Calculated properties

Crystal & Space group & System & Method & Remark & ¹⁷⁷Hf isotropic hyperfine parameter a$_{iso}$ [MHz] & Axial part (A∥ − A$_{iso}$)/2 of the ¹⁷⁷Hf hyperfine tensor [MHz] \\
\hline
monoclinic HfO$_{2}$ & P2$_{1}$/c & O vacancy next to an Y substitutional on Hf, charge 0, spin 1/2, on the O site with 3 Hf at a mean 2.08 Å, about C1 symmetry, nucleus: Hf with 7 O at 2.04 to 2.25 Å, 3.38 Å from the atom with the most spin & PBEsol on HSE06 geometries & hardly checked against measurements for such a metal; the orbital term is left out, and may be large; the isotropic part lacks core polarization & 17.7 & 0.45 \\